Simulation summary

Within DFT-LDA, CoTa4Si (100) (I422, #97) (film thickness 12.2 Å) is found to have a work function φ of 3.9 eV.
Within TASK, Pd2Nb (010) (Immm, #71) (film thickness 5.9 Å) is found to have a work function φ of 3.7 eV.
Within TM, Ni3PtCo (110) (I4mm, #107) (film thickness 7.3 Å) is found to have a work function φ of 5.1 eV.
Within N12, Ni2PtFe2Mn (110) (P4mm, #99) (film thickness 3.7 Å) (remark: not the ground state) is found to have a work function φ of 4.4 eV.
Cu4Ag5 (10-11) (P-3m1, #164) (film thickness 9.5 Å) was studied in GGA-PBEsol, where its work function φ equals 4.4 eV.
Within r²SCAN, Al6Ir5 (001) (Immm, #71) (film thickness 19.0 Å) (remark: doubtful: the k-mesh, or the interpolation on it, may be too coarse) is found to have a work function φ of 4.8 eV.
Pd2Si (311) (Fm-3m, #225) (film thickness 11.9 Å) was studied in HISS, where its work function φ equals 4.5 eV. In the lab, Pd2Si (P-62m) shows a work function of 5.1 eV.
The (110) surface of VMo (Pm-3m) (6.4 Å film) was studied in HISS+SOC, where its work function φ equals 4.9 eV.